Computed values

transition-state theory on RPBE//r2SCAN+rVV10 predicts that the reaction AsH3(g) → AsH2* + H* (dissociative adsorption) at two neighbouring atoms of a step's edge (bare Si and bare Si) on otherwise H-saturated Si(001)(2×1) containing SB steps without rebonding (A = 4.73 nm² per surface cell) (remark: r2SCAN+rVV10 missed its lab check on barriers; a spin crossing wasn't calculated) has a log rate (base 10, s⁻¹ per free site) with the gas at 1 Torr as the initial state, at 800 °C of 1.8 and a log rate (base 10, s⁻¹ per free site) with the gas at 1 Torr as the initial state, at 1000 °C of 1.9.
transition-state theory on ωB97M-V//r2SCAN+rVV10 predicts that the reaction N-AlMe(OiPr)* + NH3 → N-Al(NH2)(OiPr)* + CH4 (co-reactant's ligand exchange; following N-H* + AlMe2(OiPr) → N-AlMe(OiPr)* + CH4; the grafted Al is bonded to one N and one NH2 of the surface) on AlN(10-10) passivated with NH<sub>2</sub> on Al and H on N, one on each top-layer atom (A = 0.93 nm² per surface cell) (remark: r2SCAN+rVV10 missed its lab check on barriers; a lower path may exist) has a log rate (base 10, s⁻¹ per free site) with the gas at 1 Torr as the initial state, at 100 °C of -22.0, a log rate (base 10, s⁻¹ per free site) with the gas at 1 Torr as the initial state, at 200 °C of -16.6, a log rate (base 10, s⁻¹ per free site) with the gas at 1 Torr as the initial state, at 300 °C of -13.0, a log rate (base 10, s⁻¹ per free site) with the gas at 1 Torr as the initial state, at 400 °C of -10.5, a log₁₀ of the first-order rate constant for reaction from the adsorbed state, in s⁻¹, at 100 °C of -16.7 and a log₁₀ of the first-order rate constant for reaction from the adsorbed state, in s⁻¹, at 200 °C of -10.4.
transition-state theory on HSE06-D3(BJ)//r2SCAN+rVV10 predicts that the reaction O-H* + SiH3(NSi2H6) → O-SiH2(NSi2H6)* + H2 (first ligand exchange) on α-cristobalite SiO<sub>2</sub>(101) slab with 4.9 single Si–OH groups per square nanometer of surface (in-plane supercell area of 1.63 nm²) (remark: r2SCAN+rVV10 missed its lab check on barriers) has a lg(r/s⁻¹) per vacant site for reaction from the gas phase at 100 °C and 1 Torr of -11.1, a lg(r/s⁻¹) per vacant site for reaction from the gas phase at 200 °C and 1 Torr of -8.9, a lg(r/s⁻¹) per vacant site for reaction from the gas phase at 300 °C and 1 Torr of -7.4, a lg(r/s⁻¹) per vacant site for reaction from the gas phase at 400 °C and 1 Torr of -6.3, a log10 of the first-order rate constant in s⁻¹ for barrier crossing from the adsorbed state at 100 °C of -7.3 and a log10 of the first-order rate constant in s⁻¹ for barrier crossing from the adsorbed state at 200 °C of -3.5.
transition-state theory on RPBE//r2SCAN+rVV10 predicts that the etch step (*Ge)(*GeCl)(*Si)SiCl + HCl(g) → (*Ge)(*GeCl)SiCl2 + *SiH (HCl breaking the Si-Si back bond) on Si<sub>0.5</sub>Ge<sub>0.5</sub>(100)-(2×1) slab with every dimer atom bonded to a single Cl (surface area of 1.22 nm² per cell) (remark: r2SCAN+rVV10 missed its lab check on barriers; one random arrangement of the alloy) has a lg(r/s⁻¹) per free surface site at 25 °C, starting from the gas at a pressure of 1 Torr of -34.8, a lg(r/s⁻¹) per free surface site at 250 °C, starting from the gas at a pressure of 1 Torr of -18.6 and a lg(r/s⁻¹) per free surface site at 600 °C, starting from the gas at a pressure of 1 Torr of -9.9.